Calculated properties

formula & space group & system & method & remark & slope of migration energy vs. tensile biaxial strain in the (001) plane [meV/%] & min. dE_m/dε over orientations (uniaxial stress ∥ [100], tensile ε > 0) [meV/%] & maximum strain derivative of the migration barrier over orientations, uniaxial stress along [100] (tensile strain positive) [meV/%] \\
\hline
wurtzite ZnO & P63mc, hexagonal & Pt hopping between interstitial positions, path: the lowest for long-range travel within one plane, charge +1 & HSE06 hybrid DFT & a rival form or path lies close; the supercell may bias an open shell's anisotropy; not checked against measurements & -24 & -31 & 10 \\